formula & symmetry & case & method & result \\
\hline
Ba$_3$Si$_8$Sr & C2/m, no. 12 & - & DFT-PBEsol & D(E) averaged from about 0.4 eV below to about 0.4 eV above E$_F$ 0.337 states/eV per atom \\
NbWMo & Fmm2 & (100) surface, 7.9 Å film & DFT-PBE & workfunction 3.52 eV \\
AlGaO$_3$ & R3, no. 146 & - & DFT-PBEsol & lattice constant a 4.911 Å; lattice parameter c 13.82 Å \\
AlBiO$_3$ & I4/mcm, no. 140 & - & DFT-PBE & volume per atom 11.0 Å³ per atom \\